DFT results

orthorhombic HfO₂ (space group Pbca, antipolar) (coherent with the (111) plane of the polar phase at -3% biaxial strain, in its own most stable orientation) was studied in HSE06 on r²SCAN+rVV10 geometries (remark: not checked against measurements), where its highest filled level relative to the polar Pca21 film's (aligned at the anions) equals -0.14 eV and its lowest empty level relative to the polar Pca21 film's (aligned at the anions) equals -0.17 eV.